Computed values

Ti3Rh4Au(10-10) (R-3m, No. 166), 6.3 Å film; WC (remark: doubtful: it includes the strain energy of another functional's geometry); specific surface energy 2.34 J/m2
V5Re6Si (Cmmm, No. 65); N12; formation energy per atom -0.34 eV/atom
Nb8Zn2C4AsP (Imm2); MACE-MPA-0 (machine-learned potential); atomic volume 14.5 Å3/atom
Sr2Pt6BSb (R-3m, No. 166), Ga-for-B substitution, 1 in 4; BEEF-vdW (remark: doubtful: it includes the strain energy of another functional's geometry); ΔE_sub 1.10 eV
CoAg2Cu3 (P-3m1), (10-10) surface, 9.2 Å film; HSE12s; calculated bandgap energy 0.00 eV
CaY2Te3 (P-3m1, No. 164), neutral Y self-interstitial, 24-atom cell, from the pure elements; LAK (remark: doubtful: it includes the strain energy of another functional's geometry); E_form 5.14 eV
ScSbO4 (C2/c, No. 15), Se-for-O substitution (next to 2 Sb and 1 Sc), 1 in 16; LDA (remark: doubtful: it includes the strain energy of another functional's geometry); ΔE_sub 5.33 eV
Pb3SSe2 (P21/m), (010) surface, 4.3 Å film; HSE06; ionization potential 5.20 eV
ZnVO3 (Cmcm, No. 63); TM; formation energy per atom -1.99 eV/atom
NbCuTe2 (P21/m), (010) surface, 7.5 Å film; r2SCAN; calculated min. direct gap 0.712 eV
Zr3Pd3Zn2Al (Amm2, No. 38), neutral Pd self-interstitial, 27-atom cell, from the pure elements; PBEsol (remark: doubtful: it relaxed to a cell whose proportions differ from the given one's by over 8%); E_form 1.18 eV
Fe2PtAl3(101) (P4/mmm, No. 123), 11.0 Å film; PBEsol; vacuum work function 4.02 eV